Calculated properties

Task: estimate the r2SCAN meta-GGA result for orthorhombic Er₅Rh₂B₈ (erbium rhodium boride) [Cmmm] (spin-unpolarized).
Answer: density 9.47 g/cm³ and states at Fermi level 0.311 per eV per atom

Q: What does r²SCAN+rVV10 give for monoclinic Ba₂WO₃F₄ [Cc]?
A: The density is 6.27 g/cm³, the energy above competing phases is -34 meV/atom and the cohesive energy is 5.99 eV/atom.

Task: estimate the r²SCAN+rVV10 result for monoclinic Ba₂Ni intermetallic [C2/m].
Answer: density 4.25 g/cm³, energy above competing phases 39 meV/atom, cohesive energy 3.08 eV/atom and states at Fermi level 0.80 per eV per atom

Q: What does r²SCAN+rVV10 give for KLi2Sb [Fm-3m]?
A: The density is 3.15 g/cm³, the energy above competing phases is 54 meV/atom and the cohesive energy is 2.37 eV/atom.

Task: estimate the r²SCAN+rVV10 result for tetragonal AcCuAs₂ (actinium copper arsenide) [I4/mmm].
Answer: density 8.26 g/cm³, cohesive energy 4.47 eV/atom and states at Fermi level 0.228 per eV per atom

Task: estimate the r2SCAN meta-GGA result for monoclinic LiCuSb₂S₄ [Pm].
Answer: density 4.28 g/cm³, energy above competing phases 87 meV/atom and cohesive energy 3.25 eV/atom

Q: What does r2SCAN meta-GGA give for PdBe [Pnma]?
A: The density is 8.59 g/cm³, the energy above competing phases is -43 meV/atom, the cohesive energy is 4.53 eV/atom and the states at Fermi level is 0.11 per eV per atom.
In the lab, PdBe (Pm-3m) shows a density of 8.54 g/cm³ (X-ray density).

Q: What does r2SCAN meta-GGA give for SrSi4O9 [P-6c2]?
A: The density is 3.43 g/cm³, the energy above competing phases is 32 meV/atom and the cohesive energy is 6.37 eV/atom.